crystal, space group, system, theory, result
Ga5B2N5P2, No. 160, cell parameters taken from Al5B2N5P2, r²SCAN+rVV10, DOS within ~0.4 eV of EF 0.216 states/eV per atom
Au3GaSbBi, No. 11, cell parameters taken from Au3InSbBi, DFT (r2SCAN), DOS within ~0.4 eV of EF 0.369 states/eV per atom
HfZr2Pt2NiAl3, No. 44, -, DFT (r2SCAN), calculated band-gap energy 0.00 eV
magnesium carbide MgC2, No. 136, (100)-plane biaxial strain: +1.5%, PET-OMat-S (machine-learned potential), V/N 13.1 Å^3/atom